DFT results

crystal; space group; case; method; lowest zone-centre optic mode frequency (negative when imaginary) [1/cm]
HgSnN2; I-42d; on the lattice of CdSnN2; DFT-r2SCAN; 53.48
Ag2AsS3; Imm2; under biaxial strain of -1.5% in the (100) plane; PET-OMat-S (machine-learned potential); 41.56
SiCl3; R-3; at 4 GPa; r2SCAN+D3(BJ); 59.18
Ga2S3; Pbcn; -; DFT-r2SCAN; 76.79